Compound; Symmetry; Functional; Formation energy [eV/atom]
zinc molybdenum nitride (Zn4MoN4); I-4; r2SCAN; -0.23